r2SCAN predicts that Ca2In2O5 (Ima2) (+0.5% biaxial strain in the (001) plane) has a me* of 0.34 m_0.
r²SCAN+D3(BJ) predicts that KAg2PS4 (I-42m) (at p = 2 GPa) has a me* of 0.26 m_0.
LDA predicts that CsPt2Se3 (R-3m) ((10-10)-plane biaxial strain: +2%) has a me* of 0.35 m_0.
r2SCAN gives ScTaO4 (P2_1/c) a me* of 0.68 m_0.